Q: What does ωB97M-V//r²SCAN+rVV10 give for the reaction Si-H* + SiH3Cl → Si-SiH2Cl* + H2 on Si(110), with one H on each top Si atom (1.25 nm² cell) (remark: r2SCAN+rVV10 missed its lab check on barriers)?
A: The transition-state energy relative to the adsorbed state is 2.53 eV and the ΔE_TS (vs. separated reactants) is 2.26 eV.

Task: estimate the r²SCAN+rVV10 result for the reaction [C5H7O2]* + Hf(OtBu)4 → OtBu* + [C5H7O2]Hf(OtBu)3 (Hf(OtBu)4 = tetrakis(tert-butoxo)hafnium) at a full inhibitor layer of acetylacetone (enol) (bound by Hacac + NH2* → C5H7O2* + NH3; 3.4 per nm²), less one molecule per cell, on amorphous Si3N4 with surface densities of 4.3 NH2 and 4.3 NH per nm² (1.16 nm² cell) (remark: not checked against measurements; crowded by its periodic images; from a constrained structure, not a true saddle; its edge-sharing tetrahedra may be unusually reactive; one patch of a glass that a learned potential made; the slab has a lower form).
Answer: transition-state energy relative to the adsorbed state 4.97 eV

Q: What does rev-vdW-DF2//r²SCAN+rVV10 give for the reaction PH3(g) → PH2* + H* (dissociative adsorption; PH2 goes to the Si atom and H to the Ge atom) at the two atoms of one dimer (bare Si and bare Ge) on clean, fully strained Si0.75Ge0.25(001)-2×1, lattice-matched in plane to Si (strain −1.0%) (2.36 nm² cell) (remark: r2SCAN+rVV10 missed its lab check on barriers; one random arrangement of the alloy)?
A: The forward reaction barrier from the adsorbed state is 0.88 eV, the relative energy of the transition state (zero = separated reactants) is -0.23 eV and the reverse barrier is 1.35 eV.

Task: estimate the optB88-vdW//r²SCAN+rVV10 result for the reaction B2H6 → B2H5* + H* on bare Si0.5Ge0.5(100), with buckled dimers (p(2×2)) (1.22 nm² cell) (remark: r2SCAN+rVV10 missed its lab check on barriers; a lower path may exist; one random arrangement of the alloy; other bonds change too).
Answer: transition-state energy relative to the adsorbed state 0.23 eV and ΔE_TS (vs. separated reactants) -0.17 eV